Calculated properties

At the optB88-vdW level, a neutral N interstitial in HfTa5W6 (C2/m) (24-atom cell, from the pure elements) (remark: doubtful: it includes the strain energy of another functional's geometry) shows a defect formation enthalpy ΔH_f of -2.33 eV.

At the PET-MAD-S 1.6 (machine-learned potential) level, a neutral selenium antisite on the tellurium site in Mo₂Se₃Te (Pm) (24-atom cell, μ_i = μ_i(pure element)) (remark: doubtful: it includes the strain energy of another functional's geometry) shows a defect formation enthalpy ΔH_f of -0.39 eV.

At the PBEsol level, a neutral oxygen monovacancy in Ba₂La₄O₂Sb₃ (I4/mmm) (33-atom cell, μ_i = μ_i(pure element)) shows a defect formation enthalpy ΔH_f of 6.41 eV.

At the PBEsol level, a neutral molybdenum antisite on the hafnium site in intermetallic ScHfMo₄ (F-43m) (24-atom cell, μ_i = μ_i(pure element)) shows a defect formation enthalpy ΔH_f of 1.15 eV.

At the HSE06 level, a neutral C interstitial in MnAu5Cu (P4/mmm) (28-atom cell, from the pure elements) (remark: doubtful: it includes the strain energy of another functional's geometry) shows a defect formation enthalpy ΔH_f of 4.36 eV.

At the PET-OMAD-S (machine-learned potential) level, a neutral Ge-on-Sn antisite (next to 2 Ge and 2 Si) in SnGe2Si4 (Imm2) (28-atom cell, from the pure elements) shows a defect formation enthalpy ΔH_f of -0.28 eV.

According to PBEsol, a neutral nickel monovacancy (site 5 of 6) in Ge₃Ni₆Pt₂Si₅ (Pm) (32-atom cell, μ_i = μ_i(pure element)) has a defect formation enthalpy ΔH_f of 1.69 eV.

According to r2SCAN, a neutral tellurium monovacancy in Ga₂In₂Se₃Te (Cm) (48-atom cell, μ_i = μ_i(pure element)) (remark: doubtful: it includes the strain energy of another functional's geometry) has a defect formation enthalpy ΔH_f of 2.29 eV.

According to WC, a neutral yttrium antisite on the tin site (8-fold site) in La₂Y₄Sn₃O₂ (lanthanum yttrium tin oxide) (I4/mmm) (33-atom cell, μ_i = μ_i(pure element)) (remark: doubtful: it includes the strain energy of another functional's geometry) has a defect formation enthalpy ΔH_f of 5.32 eV.

According to N12, a neutral O interstitial in CsRu2As2 (I4/mmm) (25-atom cell, from the pure elements) (remark: doubtful: it includes the strain energy of another functional's geometry) has a defect formation enthalpy ΔH_f of -2.22 eV.

At the PBEsol level, the neutral zinc self-interstitial in intermetallic La₂Pd₅Zn₂ (P4/mmm) (36-atom cell, μ_i = μ_i(pure element)) shows a defect formation enthalpy ΔH_f of 0.95 eV.

At the r2SCAN+SOC level, the neutral hydrogen interstitial in K₂NaCdF₆ (potassium sodium cadmium fluoride) (I4/m) (30-atom cell, μ_i = μ_i(pure element)) shows a defect formation enthalpy ΔH_f of -3.37 eV.